Compound, Symmetry, System, Functional, Density of states within about 0.4 eV of the Fermi energy [states/eV per atom], Spin polarisation near the Fermi level [%], net spin magnetisation per cell [μ_B], Largest atomic spin magnetic moment [μ_B]
AlMo₄S₈, F-43m, "W substituting for Mo, 1 out of 8", HLE17, 0.437, -30.59, 1.992, 0.322